{"compound": "In₃GaP₄", "space_group": "#215", "system": "indium-site vacancy, in the growth environment that most promotes this defect", "method": "r2SCAN with HSE06 band edges", "remark": "further charges may be stable", "E_form at the VBM (q = +3) [eV]": 1.44, "E_form at the VBM (q = +2) [eV]": 1.91, "E_form at the VBM (q = +1) [eV]": 1.95, "E_form at the VBM (q = 0) [eV]": 3.23, "E_form at the VBM (q = -1) [eV]": 4.48, "E_form at the VBM (q = -2) [eV]": 5.24}
{"compound": "CaSnO3", "space_group": "R-3", "system": "interstitial O, in the growth that favours it most", "method": "r2SCAN with HSE06 band edges", "remark": "further charges may be stable", "E_form at the VBM (q = +3) [eV]": 0.58, "E_form at the VBM (q = +2) [eV]": 0.97, "E_form at the VBM (q = +1) [eV]": 1.33, "E_form at the VBM (q = 0) [eV]": 2.54, "E_form at the VBM (q = -1) [eV]": 5.77, "E_form at the VBM (q = -2) [eV]": 9.10}